Calculated properties

1. fluorinated monoclinic HfO$_2$($\bar{1}$11) with a surface F density of 18.3 × 10¹⁴ cm⁻², Al atom (bonded to 2 C and Cl, and to F of the surface) of intact adsorbed AlMe2Cl, coverage 0.76 per nm²: r2SCAN on r2SCAN+rVV10 geometries (remark: the surface is metastable, as it has a lower form; a bond of the surface opens) ground-state Bader charge of Al 2.32 e, atoms-in-molecules (AIM) charge on Al with the core vacancy present and its charge counted 2.44 e, adsorbate Bader electron gain in the core-hole state (overstates charge transfer) 0.15